SnZn3Cs2P4 (C222, orthorhombic)
functional: r2SCAN+rVV10
magnetic moment: 0.00 μ_B/atom